compound	space group	system	functional	result	experiment
Mg2CdZn2O5	No. 160	R3m ordering, 20% unlike pairs	PBE	density 4.690 g/cm3; mean nearest-neighbor separation 2.009 Å	-
Mn	No. 229	-	PBEsol	density 8.790 g/cm3; mean nearest-neighbor separation 2.380 Å; lattice parameter a 2.748 Å; ⟨d_NN⟩ (Mn site, 8-fold coordination) 2.380 Å	Mn (I-43m): density 7.43 g/cm³
SnBrCl	No. 129	-	PBE	density 4.263 g/cm3; mean nearest-neighbor separation 3.078 Å; lattice parameter a 5.058 Å; unit-cell edge length c 7.129 Å; ⟨d_NN⟩ (Sn site, 8-fold coordination) 3.095 Å	-
Zn4Se3S	No. 221	-	PBE	density 5.893 g/cm3; mean nearest-neighbor separation 2.654 Å; lattice parameter a 5.307 Å; ⟨d_NN⟩ (Zn site, 6-fold coordination) 2.654 Å	-
W2HfS6	No. 156	-	PBE+D3(BJ)	density 7.404 g/cm3; mean nearest-neighbor separation 2.451 Å; lattice parameter a 3.264 Å; unit-cell edge length c 17.95 Å; ⟨d_NN⟩ (Hf site, 6-fold coordination) 2.493 Å	-
GeZn6O7	No. 12	-	PBE	density 6.417 g/cm3; mean nearest-neighbor separation 2.135 Å; lattice parameter a 10.31 Å; cell parameter along the b axis 3.100 Å; unit-cell edge length c 9.389 Å; lattice parameter β (conventional cell) 95.59 °	-
CsCl-type AgZn	-	(001) biaxial strain, ε = -1%	r²SCAN	density 9.342 g/cm3; mean nearest-neighbor separation 2.715 Å; minimum first-shell distance around Zn 2.715 Å; maximum distance from Zn to its first-shell neighbors 2.715 Å; relative change in the (001) interplanar spacing 1.270 %	-
BaTaPO2	No. 123	-	r²SCAN	density 7.360 g/cm3; mean nearest-neighbor separation 2.337 Å; lattice parameter a 4.176 Å; unit-cell edge length c 4.933 Å; ⟨d_NN⟩ (P site, 2-fold coordination) 2.466 Å	-